DFT results

Calculations on ordered Ge$_{0.5}$Si$_{0.5}$O$_2$ [P3$_1$21] (ion: H, by: interstitial, directions: 1) with a learned potential (on structures that it relaxed and DFT didn't) yield a MLIP migration barrier of interstitial H along the lowest-energy path of 0.29 eV.
Calculations on Na$_2$GeO$_3$ [Cmc2$_1$] (ion: H, by: interstitial, directions: 1) with a learned potential (on structures that it relaxed and DFT didn't) yield a MLIP migration barrier of interstitial H along the lowest-energy path of 0.33 eV.